compound & symmetry & functional & calculated band-gap energy [eV] \\
\hline
rhombohedral ZrCs$_4$GeCl$_{12}$ & #166 & DFT-HSE06 & 3.97 \\
tetragonal SnZnS$_2$ & #99 & SCAN & 0.00 \\